At the PET-OMAD-S+D3(BJ) (machine-learned potential) level, Al2Ga5P3Sb4 in R3m, #160 (at 6 GPa) shows a minimum optical phonon frequency ω_min at the Γ point (imaginary modes negative) of 18.20 cm-1.
At the PBEsol level, MoRu3Si4 in R3, #146 shows a minimum optical phonon frequency ω_min at the Γ point (imaginary modes negative) of 156.2 cm-1.
At the MACE-MPA-0 (machine-learned potential) level, BiNa3Nb2O9 in P-3m1, #164 shows a minimum optical phonon frequency ω_min at the Γ point (imaginary modes negative) of -105.1 cm-1.
At the r2SCAN level, platinum diantimonide in Fm-3m, #225 shows a minimum optical phonon frequency ω_min at the Γ point (imaginary modes negative) of 105.5 cm-1.
At the HSE06 level, AgO2Rb5Te in P4/mmm, #123 shows a minimum optical phonon frequency ω_min at the Γ point (imaginary modes negative) of 44.26 cm-1.
At the PBEsol level, Mg2Zn2S3Se in P3m1 shows a minimum optical phonon frequency ω_min at the Γ point (imaginary modes negative) of 39.84 cm-1.
According to r2SCAN, AuFe4Zr in F-43m, #216 (-1.5% biaxial strain in the (001) plane, other dimensions held) has a minimum optical phonon frequency ω_min at the Γ point (imaginary modes negative) of 121.9 cm-1.
According to PET-MAD-S 1.6 (machine-learned potential), Ba3ZrSn2O9 in P-3m1 has a minimum optical phonon frequency ω_min at the Γ point (imaginary modes negative) of 102.7 cm-1, a directionally averaged lattice thermal conductivity κL at 300 K of 8.411 W m⁻¹ K⁻¹, a basal-plane (⊥ c) lattice thermal conductivity at T = 300 K of 8.376 W m⁻¹ K⁻¹, a κph ∥ c at 300 K of 8.480 W m⁻¹ K⁻¹ and an isotopically pure lattice thermal conductivity κ_pure at 300 K, averaged over x, y and z of 8.490 W m⁻¹ K⁻¹.
According to HSE06, Ba2O7Ta2 in Imma, #74 has a minimum optical phonon frequency ω_min at the Γ point (imaginary modes negative) of -35.20 cm-1.
At the HSE06 level, PbCdSn2Se4 in C2/m (+3% biaxial strain in the (010) plane, other dimensions held) shows a minimum optical phonon frequency ω_min at the Γ point (imaginary modes negative) of -54.93 cm-1.
According to MACE-MPA-0 (machine-learned potential), CoCuEuP2 in I-4m2, #119 has a minimum optical phonon frequency ω_min at the Γ point (imaginary modes negative) of 109.7 cm-1.
According to r2SCAN, BaFMgP in P4/nmm, #129 has a minimum optical phonon frequency ω_min at the Γ point (imaginary modes negative) of 77.33 cm-1, a directionally averaged lattice thermal conductivity κL at 300 K of 6.032 W m⁻¹ K⁻¹, a basal-plane (⊥ c) lattice thermal conductivity at T = 300 K of 7.389 W m⁻¹ K⁻¹, a κph ∥ c at 300 K of 3.317 W m⁻¹ K⁻¹ and an isotopically pure lattice thermal conductivity κ_pure at 300 K, averaged over x, y and z of 6.119 W m⁻¹ K⁻¹.